DFT results

[hybrid DFT (HSE06)] InGa2P2Sb (Cm): mean atomic volume = 25 Å³/atom